Simulation summary

| Crystal | Space group | Case | Functional | Remark | Result |
|---|---|---|---|---|---|
| amorphous In-Ga-Zn oxide (In:Ga:Zn = 1:1:2) | - | H atom (neighbours Zn at 1.77 Å (which has 3 O), In at 1.93 Å (4 O); nearest O at 2.65 and 2.70 Å) at an O vacancy holding one H (charge 0; as H on metal; the missing O was bonded to 2 In and 2 Zn; nearest metals In at 2.0 Å, Zn at 2.1 Å, In at 2.2 Å, Zn at 2.2 Å and Zn at 3.5 Å) | HSE06 on r2SCAN geometries | not checked against measurements; a learned potential made the glass; this form is never the stable one in HSE06 | ¹H isotropic hyperfine coupling constant 97 MHz; smallest-magnitude principal value of the ¹H hyperfine tensor 91.0 MHz; principal value of A(¹H) with the second-largest magnitude 93.0 MHz; largest-magnitude principal value of the ¹H hyperfine tensor 107 MHz |
| wet-chemical oxidation of the Si-H bond of Si(OH)3-H by H2O2 with added HF in aqueous solution | - | nonconcerted oxidation, 3 additional explicit H₂O, 1 M preformed etchant complex | r2SCAN-D4/SMD//B3LYP-D4 | this method missed its lab check; the change with temperature is unreliable | log10(k_Eyring/s⁻¹) per bond at 80 °C with 1 mol/L pre-associated etchant 1.9 |
| CoSi2 | Fm-3m | O trapped at a vacancy of Si, O next to 1 Si and 2 Co, including the vacancy's formation, O taken from O2 gas, removed Si referred to the pure element | PBEsol on rescaled r2SCAN geometries | not checked against measurements | solution energy without ZPE correction 1.06 eV; energy of dissolution (r2SCAN ZPVE included) 1.10 eV |
| NH2NH on the COD-covered Ru(0001) surface (1.3 COD nm⁻²) | - | 1.59 nm² cell, cod: 1,5-cyclooctadiene | optB88-vdW//rev-vdW-DF2 | the same calculation in rev-vdW-DF2 missed its lab check on clean surfaces; the clean surface's cell may differ in width | change in adsorption energy relative to the clean surface (positive = weaker binding) 0.31 eV |
| rutile SnO2 | P42/mnm | Y on Sn's site, charge 0, spin 1/2, about Cs symmetry, nucleus: Sn with 6 O at 1.99 to 2.14 Å, 2.14 Å from the atom with the most spin | PBEsol on HSE06 geometries | the isotropic part lacks core polarization | a_iso(¹¹⁹Sn) 130 MHz; ¹¹⁹Sn dipolar hyperfine coupling T (A∥ = a_iso + 2T) 2.58 MHz |
| a-InGaO (In:Ga = 2:1) | - | In atom (bonded to 5 O; 3.82 Å from the defect) at an O vacancy holding one H (charge -1; as H on metal; the missing O was bonded to 2 In and 1 Ga; nearest metals In at 1.9 Å, In at 2.0 Å, Ga at 2.8 Å, In at 3.4 Å and In at 3.4 Å) | LAK on r2SCAN geometries | such values missed their lab check, which had only other elements; a learned potential made the glass; it may ionize in a larger cell; metals trap two of the electrons, and in HSE06 such forms are almost never as stable as charge +1; includes a lasting rearrangement of the glass; the sign means little, as η is near 1 | ¹¹⁵In C_Q -234 MHz |
| Ni in place of one Si atom 2.6 Å below the Si/Ti-terminated Ti5Si3(0001) surface | - | - | r2SCAN+rVV10 on rescaled rev-vdW-DF2 geometries | the same calculation in rev-vdW-DF2 missed its lab check on pure metals; the slab may have a lower magnetic state | substitution energy relative to bulk Si and ferromagnetic bulk Ni 1.44 eV; E_seg (vs. equivalent site 5.1 Å deep, negative when this site is preferred) -0.33 eV |
| hexagonal gallium mononitride | - | Cd substituting for Ga adjacent to Fe substituting for Ga (Cd_{Ga}–Fe_{Ga}), charge 0, spin 2, about C1 symmetry, nucleus: Ga with 4 N at 1.93 to 1.96 Å, 3.23 Å from the atom with the most spin | DD-PBE0 on HSE06 geometries | - | e²qQ/h for ⁶⁹Ga 14.8 MHz; atomic spin population (Voronoi partitioning) 0.015 electrons |